{"compound": "Ag3Mn3Te8V", "space_group": "R-3m, no. 166", "method": "PET-OMat-S (machine-learned potential)", "remark": "without LO-TO splitting", "highest zone-center phonon [cm⁻¹]": 195}
{"compound": "Co5PtTaTi", "space_group": "Pmm2, no. 25", "method": "PBEsol", "remark": "without LO-TO splitting", "highest zone-center phonon [cm⁻¹]": 286}
{"compound": "CuGeSe2", "space_group": "R-3m, no. 166", "method": "PET-OMAD-S (machine-learned potential)", "remark": "without LO-TO splitting", "highest zone-center phonon [cm⁻¹]": 195}
{"compound": "In5N2P2Sb", "space_group": "R3m", "method": "SevenNet-0 (machine-learned potential)", "remark": "without LO-TO splitting", "highest zone-center phonon [cm⁻¹]": 433}
{"compound": "AsHgSb", "space_group": "P3m1, no. 156", "method": "vdW-DF3-opt1", "remark": "without LO-TO splitting", "highest zone-center phonon [cm⁻¹]": 176}
{"compound": "KP6Rb", "space_group": "I422, no. 97", "method": "MACE-MPA-0 (machine-learned potential)", "remark": "without LO-TO splitting", "highest zone-center phonon [cm⁻¹]": 681}
{"compound": "MgO4TiV", "space_group": "Cm, no. 8", "method": "MACE-MPA-0 (machine-learned potential)", "remark": "not the ground state; without LO-TO splitting", "highest zone-center phonon [cm⁻¹]": 584}
{"compound": "L12 TiPd3", "space_group": "Pm-3m", "system": "+2.4% biaxial strain in the (111) plane", "method": "r2SCAN", "remark": "without LO-TO splitting", "highest zone-center phonon [cm⁻¹]": 210}
{"compound": "Ba2InO6W", "space_group": "Fm-3m, no. 225", "method": "PBEsol", "remark": "without LO-TO splitting", "highest zone-center phonon [cm⁻¹]": 799}
{"compound": "TiMoNiAl5", "space_group": "P2", "method": "PET-OMat-S (machine-learned potential)", "remark": "without LO-TO splitting", "highest zone-center phonon [cm⁻¹]": 394}
{"compound": "Fe7Ni3PdRu3", "space_group": "P4mm, no. 99", "method": "PET-OMat-S (machine-learned potential)", "remark": "without LO-TO splitting", "highest zone-center phonon [cm⁻¹]": 266}
{"compound": "FeS4Zn3", "space_group": "I-42m, no. 121", "method": "MACE-MPA-0 (machine-learned potential)", "remark": "without LO-TO splitting", "highest zone-center phonon [cm⁻¹]": 297}
{"compound": "Ge2Te7Y2", "space_group": "C2/m, no. 12", "method": "PET-OMAD-S (machine-learned potential)", "remark": "without LO-TO splitting", "highest zone-center phonon [cm⁻¹]": 223}
{"compound": "Al2Rh2Y", "space_group": "I4/mmm, no. 139", "method": "MACE-MPA-0 (machine-learned potential)", "remark": "without LO-TO splitting", "highest zone-center phonon [cm⁻¹]": 321}
{"compound": "BaCuIn", "space_group": "C2/m, no. 12", "method": "PET-OMat-S (machine-learned potential)", "remark": "without LO-TO splitting", "highest zone-center phonon [cm⁻¹]": 133}
{"compound": "Ba2CdO2S2Zn", "space_group": "P3m1, no. 156", "method": "rVV10", "remark": "without LO-TO splitting", "highest zone-center phonon [cm⁻¹]": 553}
{"compound": "AlLiF6", "space_group": "Fm-3m", "method": "SevenNet-l3i5 (machine-learned potential)", "remark": "without LO-TO splitting", "highest zone-center phonon [cm⁻¹]": 547}
{"compound": "Sc5As4S", "space_group": "I4/mmm", "method": "PBEsol", "remark": "without LO-TO splitting", "highest zone-center phonon [cm⁻¹]": 300}
{"compound": "CdZn6Te7", "space_group": "R3m", "method": "Stillinger-Weber (force field)", "remark": "without LO-TO splitting", "highest zone-center phonon [cm⁻¹]": 276}
{"compound": "monoclinic Ca2Nb2O7", "method": "PBEsol", "remark": "without LO-TO splitting", "highest zone-center phonon [cm⁻¹]": 860}
{"compound": "CaAuMg3", "space_group": "I4mm", "method": "PBEsol", "remark": "without LO-TO splitting", "highest zone-center phonon [cm⁻¹]": 270}
{"compound": "CeCu2Si2", "space_group": "I4/mmm", "system": "at 4 GPa", "method": "r2SCAN", "remark": "without LO-TO splitting", "highest zone-center phonon [cm⁻¹]": 453}
{"compound": "NaCl-type AsNp", "method": "HSE06", "remark": "without LO-TO splitting", "highest zone-center phonon [cm⁻¹]": 189}
{"compound": "CuTiZn", "space_group": "P6/mmm, no. 191", "method": "PET-OMAD-S (machine-learned potential)", "remark": "without LO-TO splitting", "highest zone-center phonon [cm⁻¹]": 291}
{"compound": "C10H7Sb3", "space_group": "P-1, no. 2", "system": "at p = 3 GPa", "method": "rVV10", "remark": "without LO-TO splitting", "highest zone-center phonon [cm⁻¹]": 3107}
{"compound": "Ba2Cl2OS", "space_group": "C2, no. 5", "method": "rev-vdW-DF2", "remark": "without LO-TO splitting", "highest zone-center phonon [cm⁻¹]": 690}
{"compound": "Ni2W", "space_group": "I4/mmm, no. 139", "method": "PET-OMat-S (machine-learned potential)", "remark": "without LO-TO splitting", "highest zone-center phonon [cm⁻¹]": 261}
{"compound": "Cs2H6NiPd", "space_group": "P-3m1, no. 164", "method": "PBEsol", "remark": "without LO-TO splitting", "highest zone-center phonon [cm⁻¹]": 1511}
{"compound": "Ir13Mn3", "space_group": "Amm2, no. 38", "method": "PET-OMat-S (machine-learned potential)", "remark": "not the ground state; without LO-TO splitting", "highest zone-center phonon [cm⁻¹]": 221}
{"compound": "Al4As4GaSb", "space_group": "I-4m2, no. 119", "method": "PET-OMat-S (machine-learned potential)", "remark": "without LO-TO splitting", "highest zone-center phonon [cm⁻¹]": 369}
{"compound": "FeMn5", "space_group": "Amm2, no. 38", "method": "MEAM (force field)", "remark": "without LO-TO splitting", "highest zone-center phonon [cm⁻¹]": 239}
{"compound": "As2Ca3MgN2Zn2", "space_group": "Pm, no. 6", "method": "PET-OMat-S (machine-learned potential)", "remark": "without LO-TO splitting", "highest zone-center phonon [cm⁻¹]": 586}